With DFT (r2SCAN), we obtain for SrCaHf2O6 (R-3) a total magnetic moment per atom of 0.00 Bohr magnetons per atom.
Calculations on Nb16Co16AlGe12Si3 (I-43m) with DFT (r2SCAN) yield a total magnetic moment per atom of 0.00 Bohr magnetons per atom.
With r²SCAN0, we obtain for KCa23Zr3TaO32 (Cm) a total magnetic moment per atom of 0.00 Bohr magnetons per atom.
With hybrid DFT (HSE06), we obtain for Rb12SiTe3F10 (Im-3m) a total magnetic moment per atom of 0.00 Bohr magnetons per atom.
Calculations on LiInI2 (I-42d) with HSE06+D3 yield a total magnetic moment per atom of 0.00 Bohr magnetons per atom.
With DFT (r2SCAN), we obtain for GaSi2P3 (P4/m) a total magnetic moment per atom of 0.00 Bohr magnetons per atom.
With DFT (r2SCAN), we obtain for Nb8Co2Al9 (P-6m2) a total magnetic moment per atom of 0.00 Bohr magnetons per atom.
Calculations on LiTaAl2 (P4/mmm) with DFT (r2SCAN) yield a total magnetic moment per atom of 0.00 Bohr magnetons per atom.
With r²SCAN+rVV10, we obtain for Zn3Al2GeSe8 (P-4) a total magnetic moment per atom of 0.00 Bohr magnetons per atom.
Calculations on Bi2S (P-3m1) with r²SCAN+rVV10 yield a total magnetic moment per atom of 0.00 Bohr magnetons per atom.
Calculations on Pa2CF (R-3m) with r²SCAN+rVV10 yield a total magnetic moment per atom of 0.00 Bohr magnetons per atom.
Calculations on Sc3Ge6SbTe12 (P-1) with DFT (r2SCAN) yield a total magnetic moment per atom of 0.00 Bohr magnetons per atom.
Calculations on PdSi (P213) with DFT (r2SCAN) yield a total magnetic moment per atom of 0.00 Bohr magnetons per atom.
Calculations on Na4Al3HSi3O14 (Cc) with DFT (r2SCAN) yield a total magnetic moment per atom of 0.00 Bohr magnetons per atom.
With DFT (r2SCAN), we obtain for KNaB2Te2O10 (Pna21) a total magnetic moment per atom of 0.00 Bohr magnetons per atom.
With r²SCAN+rVV10, we obtain for NaCa3MgRu2Si2 (P4/nmm) a total magnetic moment per atom of 0.00 Bohr magnetons per atom.
With DFT (r2SCAN), we obtain for ScNb2C3 (P-3m1) a total magnetic moment per atom of 0.00 Bohr magnetons per atom.
Calculations on Y9Co8Ga2Al5 (Pm) with DFT (r2SCAN) yield a total magnetic moment per atom of 0.00 Bohr magnetons per atom.
With r²SCAN+rVV10, we obtain for K2VSbSeS4 (Pnma) a total magnetic moment per atom of 0.00 Bohr magnetons per atom.
Calculations on MgCr3N4 (Cmmm) with DFT (r2SCAN) yield a total magnetic moment per atom of 0.00 Bohr magnetons per atom.
With HSEsol, we obtain for MgAl2C2 (P42/nmc) a total magnetic moment per atom of 0.00 Bohr magnetons per atom.
With r²SCAN+rVV10, we obtain for Re4Te5S3 (R3m) a total magnetic moment per atom of 0.00 Bohr magnetons per atom.
With DFT (r2SCAN), we obtain for PdPt3Sn4 (P-3m1) a total magnetic moment per atom of 0.00 Bohr magnetons per atom.
Calculations on Cu14Hg3Si7Se24 (P1) with r²SCANh yield a total magnetic moment per atom of 0.00 Bohr magnetons per atom.